Relaxed structures from a DFT study of Sc on Ga's site at the threading mixed (a+c) dislocation in GaN (P63mc)

They can include metastable forms and reference structures, such as a clean host or a free molecule. Learned potentials proposed many of the starting structures, and made any amorphous part.

The defect in the dipole's cell (Ga335N336Sc, charge +2, net moment 2 μB), relaxed in r2SCAN:
672
Lattice="19.2073 -19.3712 2.4399 18.9034 19.3712 -3.2153 0 0 10.3674" pbc="T T T"
N 16.959 11.994 -1.855
N 21.712 9.214 -1.774
N 20.174 11.983 -1.752
N 23.341 11.994 -1.793
N 15.481 14.846 -1.78
N 18.737 14.767 -1.645
N 21.929 14.761 -1.631
Ga 28.04 7.45 -1.515
Ga 13.68 10.163 -1.54
Ga 15.299 7.292 -1.372
Ga 26.449 10.162 -1.375
N 20.636 17.535 -1.425
N 17.46 17.571 -1.432
Ga 16.897 10.118 -1.266
Ga 15.347 12.946 -1.301
Ga 24.909 7.426 -1.204
Ga 23.299 10.158 -1.18
Ga 24.938 12.914 -1.185
Ga 26.614 4.72 -1.131
Ga 18.548 7.351 -1.135
Ga 21.756 7.389 -1.085
Ga 20.117 10.132 -1.144
Ga 18.58 12.897 -1.118
Ga 21.778 12.906 -1.086
Ga 17.162 15.698 -0.988
Ga 20.333 4.614 -0.911
Ga 23.505 4.65 -0.939
Ga 20.368 15.671 -0.931
Ga 28.594 2.091 -0.795
Ga 25.451 1.917 -0.695
Ga 19.091 18.451 -0.706
Ga 35.354 0.982 -0.623
Ga 32.219 1.258 -0.612
Ga 19.139 1.825 -0.623
Ga 22.295 1.868 -0.632
Ga 30.322 -0.504 -0.492
N 32.565 4.779 -0.388
Ga 24.21 -0.886 -0.325
Ga 27.352 -0.803 -0.341
N 7.082 4.641 -0.278
Ga 12.856 0.54 -0.129
Ga 34.174 3.785 -0.122
N 10.356 4.573 -0.106
N 8.863 7.396 -0.058
Ga 26.2 -3.631 0.016
Ga 9.88 0.842 0.032
Ga 6.731 0.912 0.042
Ga 3.572 0.92 0.053
N 10.524 10.209 0.107
N 31.361 -4.361 0.162
N 12.12 7.322 0.231
Ga 16.797 -3.798 0.309
Ga 29.467 -3.546 0.27
Ga 5.444 3.697 0.265
Ga 8.652 3.666 0.335
N 29.552 4.796 0.256
N 13.72 4.402 0.421
N 27.979 7.47 0.426
N 13.726 10.172 0.433
Ga 7.209 6.471 0.456
Ga 11.925 3.577 0.562
Ga 10.427 6.416 0.647
N 15.329 7.279 0.601
N 26.407 10.184 0.569
Ga 31.291 -6.275 0.741
N 12.207 -4.764 0.725
Ga 31.192 4.078 0.697
N 24.89 7.419 0.741
N 16.919 10.121 0.7
N 15.384 12.966 0.669
Ga 15.398 -6.589 0.825
N 26.592 4.691 0.811
N 18.565 7.329 0.827
N 20.117 10.134 0.813
N 23.279 10.167 0.77
N 18.579 12.916 0.842
N 24.897 12.946 0.763
N 10.645 -7.435 0.88
N 17.126 4.501 0.933
Ga 29.605 6.608 0.873
N 21.759 7.374 0.869
Ga 12.082 9.205 0.878
N 21.754 12.928 0.868
N 33.481 -1.666 1.02
N 20.36 4.58 1.049
N 23.52 4.623 1.012
Ga 13.674 6.292 1.029
N 17.15 15.728 0.973
N 20.335 15.705 1.025
Ga 28.017 9.275 1.054
Ga 13.713 12.038 1.09
N 7.553 -7.388 1.233
Ga 13.855 -4.047 1.173
N 28.647 2.016 1.16
Ga 15.282 9.171 1.2
N 19.049 18.494 1.247
Ga 12.278 -6.585 1.328
N 9.229 -4.666 1.268
Ga 33.095 -3.551 1.259
N 35.362 1.025 1.334
N 32.239 1.335 1.325
N 19.165 1.779 1.336
N 22.329 1.834 1.325
N 25.491 1.879 1.263
Ga 26.498 6.538 1.309
Ga 24.877 9.251 1.338
N 30.29 -0.523 1.433
N 16.007 1.635 1.354
Ga 28.191 3.847 1.399
Ga 16.954 6.399 1.411
Ga 18.513 9.198 1.41
Ga 16.943 11.977 1.363
Ga 23.341 11.991 1.441
Ga 15.483 14.795 1.416
Ga 10.692 -9.241 1.493
N 6.164 -4.608 1.496
Ga 23.367 6.482 1.518
Ga 21.717 9.225 1.456
Ga 20.162 11.975 1.474
N 11.201 -1.99 1.568
N 24.235 -0.921 1.629
N 27.36 -0.838 1.61
Ga 15.602 3.51 1.592
Ga 20.189 6.451 1.551
Ga 18.718 14.743 1.572
Ga 21.909 14.745 1.597
N 8.06 -1.852 1.685
N 14.757 -1.375 1.701
N 17.899 -1.059 1.72
N 21.076 -0.965 1.659
Ga 18.809 3.652 1.747
Ga 25.129 3.739 1.679
Ga 9.162 -6.508 1.777
Ga 10.831 -3.829 1.848
N 4.9 -1.833 1.762
Ga 35.148 -0.86 1.752
N 12.832 0.566 1.8
Ga 21.993 3.7 1.769
N 34.14 3.864 1.811
Ga 17.44 17.535 1.792
Ga 20.609 17.512 1.801
N 23.021 -3.71 1.938
Ga 32.112 -0.587 1.887
N 19.866 -3.751 2.014
N 26.217 -3.668 1.974
N 3.598 0.942 2.008
N 6.76 0.938 1.996
N 9.898 0.879 1.985
Ga 23.961 0.953 2.043
Ga 27.145 1.048 1.982
Ga 30.37 1.498 2.028
N 23.072 -14.724 2.123
Ga 7.764 -3.711 2.134
Ga 17.669 0.829 2.104
Ga 20.802 0.91 2.077
Ga 33.859 2.009 2.126
N 19.903 -14.719 2.189
N 21.62 -6.488 2.183
N 24.814 -6.459 2.167
N 16.766 -3.885 2.247
N 29.448 -3.525 2.181
Ga 14.656 0.576 2.248
N 5.471 3.719 2.222
N 21.631 -11.98 2.267
N 24.829 -11.968 2.252
N 23.268 -9.225 2.258
N 26.487 -9.196 2.321
N 28.056 -6.395 2.32
Ga 4.632 -3.692 2.256
Ga 29.027 -1.641 2.346
N 8.687 3.697 2.298
N 16.784 -14.656 2.38
N 18.473 -11.969 2.426
N 20.091 -9.248 2.354
N 18.47 -6.541 2.365
Ga 19.552 -1.886 2.436
Ga 22.707 -1.84 2.379
Ga 25.865 -1.788 2.37
Ga 12.878 -1.399 2.403
Ga 9.7 -1.005 2.386
N 7.232 6.486 2.416
Ga 19.617 -18.45 2.528
Ga 16.394 -2.036 2.528
Ga 3.35 -0.923 2.492
Ga 6.518 -0.931 2.453
N 11.96 3.591 2.524
N 31.06 3.754 2.513
N 16.934 -9.259 2.611
N 10.464 6.428 2.614
Ga 21.479 -15.682 2.724
N 15.332 -11.938 2.744
N 31.354 -6.3 2.732
Ga 21.484 -4.626 2.683
Ga 24.651 -4.586 2.658
Ga 11.561 1.694 2.712
Ga 2.049 1.848 2.735
Ga 8.382 1.818 2.727
Ga 5.212 1.851 2.713
Ga 18.343 -15.673 2.836
Ga 23.235 -7.373 2.839
N 15.337 -6.563 2.764
Ga 27.896 -4.494 2.781
N 29.544 6.537 2.812
Ga 20.064 -12.918 2.938
Ga 23.223 -12.906 2.852
Ga 21.696 -10.154 2.934
Ga 24.873 -10.125 2.911
Ga 20.087 -7.413 2.945
Ga 26.439 -7.326 2.898
Ga 18.387 -4.688 2.851
Ga 7.097 4.614 2.944
Ga 32.674 4.68 2.86
N 12.118 9.195 2.851
Ga 28.083 -10.112 3.04
N 13.784 -9.242 3.003
N 13.723 -3.792 2.994
N 13.735 6.294 3.008
N 27.97 9.243 2.995
Ga 18.552 -10.164 3.112
Ga 29.678 -7.273 3.147
Ga 10.356 4.533 3.106
N 13.729 12.06 3.06
Ga 16.94 -12.885 3.172
N 12.201 -11.898 3.191
Ga 16.969 -7.445 3.227
N 33.136 -3.537 3.238
Ga 8.846 7.377 3.158
N 15.311 9.168 3.171
N 12.214 -6.527 3.269
Ga 15.322 -4.729 3.319
N 28.098 3.744 3.343
N 26.447 6.487 3.252
N 24.852 9.232 3.284
Ga 10.482 10.184 3.318
N 16.962 11.993 3.33
Ga 15.413 -10.146 3.439
N 10.636 -9.207 3.434
N 16.979 6.376 3.377
Ga 12.079 7.298 3.44
N 18.527 9.193 3.371
N 21.712 9.213 3.409
N 20.177 11.982 3.432
N 23.342 11.994 3.391
N 15.525 14.839 3.392
Ga 31.457 -4.488 3.47
N 15.539 3.517 3.532
Ga 29.703 4.748 3.499
N 20.179 6.425 3.508
N 23.337 6.447 3.468
N 18.752 14.765 3.534
Ga 13.831 -12.803 3.586
N 25.068 3.682 3.626
Ga 13.683 10.158 3.649
N 21.934 14.76 3.551
Ga 13.841 -7.451 3.663
N 9.107 -6.462 3.721
N 35.113 -0.817 3.704
N 18.766 3.619 3.705
N 21.944 3.655 3.723
Ga 13.766 4.422 3.655
Ga 28.04 7.45 3.669
N 10.742 -3.742 3.789
N 32.083 -0.572 3.824
Ga 15.3 7.29 3.812
Ga 26.449 10.162 3.808
N 20.64 17.535 3.758
N 17.466 17.574 3.753
Ga 12.265 -10.109 3.861
N 27.085 0.983 3.944
Ga 16.899 10.116 3.919
Ga 15.351 12.942 3.889
Ga 12.356 -4.736 3.968
N 20.748 0.86 4.03
N 23.902 0.899 3.999
N 30.292 1.36 3.965
Ga 18.549 7.35 4.048
Ga 24.909 7.426 3.979
Ga 20.118 10.131 4.04
Ga 23.3 10.158 4.004
Ga 24.939 12.914 3.998
Ga 10.708 -7.42 4.124
N 7.705 -3.66 4.081
N 17.617 0.788 4.054
N 33.846 2.091 4.074
Ga 17.086 4.556 4.147
Ga 26.614 4.72 4.052
Ga 21.756 7.389 4.099
Ga 18.584 12.896 4.066
Ga 21.779 12.905 4.098
N 4.585 -3.652 4.207
Ga 33.472 -1.728 4.23
N 14.617 0.547 4.181
Ga 23.504 4.65 4.245
Ga 17.199 15.7 4.207
N 22.657 -1.891 4.333
N 25.822 -1.842 4.327
N 28.964 -1.743 4.308
N 12.827 -1.33 4.339
N 9.651 -0.954 4.347
Ga 20.333 4.614 4.273
Ga 20.377 15.671 4.254
N 19.499 -1.94 4.39
N 3.302 -0.882 4.446
N 6.467 -0.885 4.409
Ga 28.591 2.092 4.389
N 19.636 -18.421 4.483
Ga 7.575 -7.388 4.474
Ga 9.252 -4.694 4.51
N 16.388 -2.116 4.478
Ga 25.449 1.918 4.487
Ga 19.099 18.455 4.478
N 21.433 -4.665 4.635
N 24.624 -4.619 4.618
Ga 35.346 0.975 4.555
Ga 32.215 1.258 4.57
Ga 15.987 1.715 4.576
Ga 19.138 1.825 4.561
Ga 22.294 1.868 4.551
N 21.495 -15.66 4.677
Ga 6.153 -4.625 4.732
N 27.886 -4.55 4.746
Ga 30.319 -0.507 4.693
N 11.502 1.782 4.673
N 2.001 1.889 4.688
N 5.171 1.89 4.668
N 8.348 1.864 4.684
N 18.343 -15.643 4.785
N 23.233 -12.891 4.806
N 23.214 -7.388 4.794
N 18.308 -4.743 4.795
Ga 11.151 -2.071 4.798
Ga 27.341 -0.798 4.838
N 32.566 4.779 4.795
N 20.054 -12.902 4.887
N 21.681 -10.152 4.885
N 24.879 -10.123 4.868
N 20.041 -7.432 4.892
N 26.442 -7.343 4.862
Ga 8.024 -1.884 4.912
Ga 14.741 -1.282 4.939
Ga 17.883 -0.995 4.941
Ga 21.051 -0.926 4.886
Ga 24.205 -0.886 4.858
N 7.081 4.639 4.906
N 28.105 -10.118 5.005
Ga 4.868 -1.855 4.99
N 16.907 -12.862 5.113
N 18.514 -10.163 5.056
N 29.706 -7.3 5.12
Ga 12.856 0.54 5.055
Ga 34.174 3.784 5.061
N 10.356 4.572 5.078
N 8.86 7.39 5.125
Ga 18.101 -17.506 5.244
N 16.896 -7.471 5.17
Ga 19.856 -3.712 5.247
Ga 22.996 -3.679 5.166
Ga 26.187 -3.633 5.196
Ga 9.88 0.841 5.215
Ga 3.57 0.919 5.237
Ga 6.731 0.912 5.225
N 15.2 -4.809 5.258
N 10.514 10.189 5.29
Ga 19.955 -14.755 5.424
Ga 23.106 -14.751 5.352
N 15.354 -10.162 5.38
Ga 21.619 -6.465 5.416
Ga 24.794 -6.434 5.392
N 31.274 -4.41 5.387
Ga 29.431 -3.531 5.386
Ga 5.443 3.696 5.448
N 29.551 4.798 5.439
N 12.12 7.318 5.414
N 13.76 -12.849 5.526
Ga 21.66 -11.991 5.5
Ga 24.837 -11.977 5.478
Ga 23.273 -9.217 5.487
Ga 26.47 -9.193 5.542
Ga 28.015 -6.381 5.54
Ga 16.796 -3.799 5.493
Ga 8.651 3.665 5.519
Ga 16.86 -14.708 5.621
Ga 20.118 -9.241 5.591
N 13.763 -7.478 5.603
Ga 18.494 -6.514 5.606
N 13.721 4.401 5.605
Ga 7.207 6.468 5.64
N 27.979 7.47 5.609
N 13.729 10.166 5.62
Ga 18.526 -11.988 5.666
Ga 11.925 3.577 5.746
N 12.202 -10.138 5.801
Ga 10.426 6.414 5.831
N 15.33 7.277 5.785
N 26.407 10.184 5.752
Ga 16.984 -9.27 5.853
Ga 31.27 -6.338 5.939
N 12.207 -4.764 5.908
Ga 31.192 4.081 5.879
N 24.89 7.419 5.925
N 16.919 10.121 5.884
N 24.898 12.946 5.947
N 15.378 12.97 5.855
Ga 15.401 -11.975 5.985
Ga 15.398 -6.589 6.008
N 26.591 4.692 5.995
N 18.565 7.329 6.011
N 20.117 10.133 5.996
N 23.279 10.167 5.954
N 18.579 12.916 6.025
N 10.645 -7.435 6.064
N 17.126 4.501 6.117
Ga 29.605 6.609 6.057
N 21.759 7.375 6.053
Ga 12.083 9.202 6.06
N 21.754 12.928 6.051
Ga 13.844 -9.272 6.246
N 33.503 -1.628 6.194
N 20.36 4.58 6.233
N 23.519 4.624 6.195
Ga 13.674 6.291 6.213
Ga 28.017 9.275 6.238
N 17.166 15.727 6.164
N 20.34 15.705 6.209
N 28.645 2.019 6.344
Ga 13.696 12.044 6.272
Ga 12.274 -11.933 6.434
N 7.553 -7.388 6.416
Ga 13.855 -4.047 6.356
N 25.487 1.883 6.446
Ga 15.281 9.17 6.384
N 19.056 18.496 6.431
Ga 12.278 -6.585 6.512
N 9.23 -4.666 6.451
Ga 33.266 -3.494 6.501
N 35.367 1.038 6.514
N 32.241 1.341 6.508
N 16.007 1.635 6.538
N 19.165 1.779 6.52
N 22.328 1.835 6.508
Ga 26.498 6.539 6.492
Ga 24.877 9.251 6.522
Ga 16.939 11.98 6.546
N 30.291 -0.516 6.618
Ga 28.191 3.85 6.582
Ga 16.954 6.398 6.595
Ga 18.512 9.198 6.594
Ga 21.717 9.225 6.64
Ga 23.341 11.991 6.625
Ga 15.488 14.801 6.621
Ga 10.692 -9.242 6.676
N 6.166 -4.609 6.679
Ga 20.188 6.451 6.735
Ga 23.367 6.483 6.702
Ga 20.162 11.974 6.658
N 11.201 -1.989 6.752
N 21.074 -0.965 6.843
N 24.23 -0.92 6.812
N 27.343 -0.824 6.788
Ga 15.601 3.51 6.775
Ga 18.726 14.741 6.761
Ga 21.912 14.744 6.782
N 8.061 -1.852 6.869
N 4.902 -1.833 6.945
N 14.757 -1.375 6.885
N 17.898 -1.059 6.903
Ga 35.169 -0.839 6.941
Ga 18.808 3.652 6.931
Ga 25.127 3.741 6.863
Ga 9.163 -6.508 6.961
Ga 10.831 -3.828 7.032
N 12.832 0.567 6.984
Ga 21.992 3.7 6.952
N 34.141 3.867 6.995
Ga 17.449 17.536 6.978
Ga 20.612 17.512 6.986
N 23.016 -3.71 7.122
Ga 32.115 -0.574 7.073
N 18.051 -17.457 7.197
N 19.864 -3.751 7.198
N 26.201 -3.663 7.157
N 3.599 0.943 7.192
N 6.761 0.939 7.18
N 9.898 0.879 7.169
Ga 23.959 0.955 7.227
Ga 27.14 1.057 7.167
Ga 30.371 1.508 7.211
N 23.071 -14.724 7.307
Ga 7.765 -3.71 7.318
N 29.393 -3.488 7.311
Ga 17.669 0.83 7.288
Ga 20.801 0.911 7.261
Ga 33.862 2.013 7.311
N 19.901 -14.721 7.373
N 24.828 -11.969 7.436
N 23.267 -9.226 7.441
N 21.619 -6.489 7.367
N 24.811 -6.458 7.35
N 16.765 -3.885 7.431
Ga 4.635 -3.692 7.44
Ga 14.655 0.576 7.432
N 5.472 3.72 7.406
N 21.63 -11.981 7.451
N 20.091 -9.248 7.537
N 26.486 -9.196 7.504
N 18.47 -6.541 7.549
N 28.055 -6.389 7.506
Ga 29.001 -1.617 7.513
N 8.687 3.698 7.482
N 16.783 -14.657 7.563
N 18.473 -11.969 7.61
Ga 19.551 -1.885 7.619
Ga 22.704 -1.84 7.563
Ga 25.858 -1.782 7.554
Ga 12.877 -1.399 7.587
Ga 9.7 -1.005 7.569
Ga 6.519 -0.93 7.636
N 7.233 6.488 7.6
Ga 19.614 -18.451 7.711
Ga 16.393 -2.036 7.712
Ga 3.353 -0.922 7.676
N 11.96 3.592 7.708
N 31.059 3.754 7.695
N 16.934 -9.259 7.795
Ga 24.643 -4.585 7.843
N 10.464 6.429 7.798
Ga 21.477 -15.683 7.907
N 15.332 -11.938 7.927
N 15.337 -6.563 7.947
N 31.34 -6.36 7.908
Ga 21.481 -4.626 7.867
Ga 11.561 1.695 7.896
Ga 2.051 1.849 7.918
Ga 8.382 1.819 7.911
Ga 5.213 1.852 7.897
Ga 18.341 -15.675 8.019
Ga 23.222 -12.907 8.035
Ga 23.233 -7.374 8.023
Ga 18.386 -4.688 8.035
Ga 27.872 -4.479 7.954
Ga 32.674 4.68 8.043
N 29.544 6.537 7.996
N 12.117 9.197 8.033
Ga 20.063 -12.919 8.122
Ga 21.695 -10.155 8.118
Ga 24.872 -10.125 8.094
Ga 20.087 -7.414 8.128
Ga 26.439 -7.325 8.08
Ga 7.098 4.616 8.128
Ga 28.077 -10.12 8.226
N 13.784 -9.242 8.187
N 13.723 -3.792 8.178
N 13.735 6.295 8.192
N 27.97 9.243 8.179
N 13.722 12.066 8.249
Ga 18.552 -10.165 8.296
Ga 29.675 -7.3 8.333
Ga 10.356 4.534 8.289
Ga 8.848 7.381 8.343
Ga 16.94 -12.886 8.355
N 12.201 -11.897 8.375
Ga 16.969 -7.445 8.411
Sc 31.252 -4.32 8.437
N 33.191 -3.497 8.44
N 26.447 6.487 8.436
N 15.309 9.17 8.356
N 12.214 -6.527 8.453
Ga 15.322 -4.729 8.503
N 28.099 3.743 8.527
N 24.852 9.232 8.468
Ga 10.49 10.196 8.504
Ga 15.413 -10.146 8.623
N 10.636 -9.207 8.617
N 16.978 6.377 8.561
Ga 12.079 7.3 8.624
N 18.526 9.194 8.555
N 15.538 3.517 8.715
Ga 29.703 4.748 8.684
N 20.179 6.425 8.692
N 23.337 6.447 8.652
Ga 13.831 -12.803 8.769
Ga 13.841 -7.451 8.847
N 25.068 3.681 8.81
Ga 13.766 4.423 8.839
N 9.107 -6.462 8.904
N 35.131 -0.8 8.891
N 18.766 3.619 8.889
N 21.945 3.655 8.906
Ga 12.265 -10.109 9.045
N 10.742 -3.742 8.973
N 32.092 -0.576 9.009
N 27.088 0.982 9.13
N 30.297 1.362 9.149
Ga 12.356 -4.736 9.152
N 17.618 0.788 9.237
N 20.749 0.86 9.214
N 23.904 0.899 9.183
Ga 10.708 -7.42 9.307
N 7.706 -3.66 9.265
N 33.849 2.092 9.259
Ga 17.086 4.557 9.33
N 4.587 -3.652 9.391
Ga 33.502 -1.715 9.426
N 14.617 0.547 9.365
N 22.66 -1.89 9.517
N 25.829 -1.84 9.512
N 28.976 -1.743 9.484
N 12.827 -1.33 9.523
N 9.651 -0.953 9.53
N 19.501 -1.939 9.574
N 3.305 -0.881 9.63
N 6.468 -0.884 9.592
N 19.638 -18.419 9.667
Ga 7.575 -7.388 9.657
Ga 9.253 -4.694 9.694
N 16.389 -2.116 9.662
N 21.436 -4.664 9.819
N 24.633 -4.617 9.803
Ga 15.987 1.715 9.759
N 21.496 -15.659 9.861
Ga 6.154 -4.625 9.915
N 27.917 -4.541 9.934
N 11.503 1.782 9.857
N 2.003 1.89 9.871
N 5.173 1.891 9.851
N 8.348 1.865 9.868
N 18.344 -15.639 9.968
N 23.233 -12.89 9.99
N 23.216 -7.386 9.978
N 26.446 -7.34 10.045
N 18.309 -4.743 9.979
Ga 11.151 -2.071 9.981
N 20.055 -12.9 10.071
N 21.682 -10.151 10.069
N 24.88 -10.121 10.052
N 20.042 -7.431 10.075
Ga 8.025 -1.884 10.095
Ga 14.741 -1.282 10.123
Ga 17.884 -0.995 10.125
Ga 21.053 -0.926 10.07
N 18.515 -10.162 10.24
N 28.109 -10.112 10.192
Ga 4.87 -1.855 10.174
N 16.908 -12.861 10.297
N 29.719 -7.282 10.311
Ga 18.106 -17.5 10.429
N 16.897 -7.471 10.354
N 15.201 -4.809 10.442
Ga 19.858 -3.712 10.431
Ga 23.001 -3.678 10.351
Ga 23.107 -14.75 10.536
Ga 19.956 -14.753 10.608
N 15.354 -10.162 10.564
Ga 21.62 -6.464 10.599
Ga 24.796 -6.433 10.577
N 13.759 -12.849 10.709
Ga 21.661 -11.99 10.684
Ga 24.837 -11.976 10.662
Ga 23.274 -9.216 10.671
Ga 26.472 -9.191 10.726
Ga 28.021 -6.38 10.722
Ga 16.861 -14.706 10.805
Ga 18.527 -11.987 10.849
Ga 20.119 -9.241 10.774
N 13.764 -7.478 10.787
Ga 18.495 -6.514 10.79
N 12.202 -10.137 10.984
Ga 16.984 -9.27 11.037
Ga 15.4 -11.975 11.169
Ga 13.844 -9.272 11.43
Ga 12.274 -11.933 11.617
N 18.056 -17.451 12.382
